crystal & space group & system & functional & result \\
\hline
hexagonal FeNbSe$_{4}$ & P-6m2, no. 187 & ε$_{biax}$ = +2.4% in the (0001) plane, all other strains zero & r2SCAN & density of states within about 0.2 eV of the Fermi level 0.670 states/eV per atom; spin polarisation near the Fermi level 0.23 %; largest spin moment on one atom 2.655 μB \\
orthorhombic MnFeNi$_{2}$ & Pmmm, no. 47 & -2% biaxial strain parallel to (100) & PBEsol & magnetic moment 1.83 μB/atom \\
SnZnO2 & P4mm & at 1.5 GPa & r2SCAN+D3(BJ) & density of states within about 0.4 eV of the Fermi level 0.144 states/eV per atom \\
LiAsF6 & R-3 & - & HSE06 & calculated band gap 7.56 eV \\
cubic NbFeSb (niobium iron antimonide) & F-43m, no. 216 & - & PET-OMat-S (machine-learned potential) & bulk modulus 145 GPa \\
trigonal WNbS$_{2}$Te$_{2}$ & P3m1, no. 156 & -2% strain applied along the [11-20] axis & rVV10 & density of states at the Fermi level 0.856 states/eV per atom; energy relative to the unstrained cell 3.841 meV/atom; uniaxial stress, positive in tension -2.667 GPa \\
rhombohedral DySnPBr & R3m, no. 160 & - & r2SCAN+rVV10 & mean Fermi velocity 1.339 10⁵ m/s; largest spin moment on one atom 4.350 μB \\
tetragonal B$_{7}$N$_{6}$Sb & I-4m2, no. 119 & - & SevenNet-l3i5 (machine-learned potential) & lowest optical phonon at the zone centre (negative if imaginary) 56.81 cm⁻¹ \\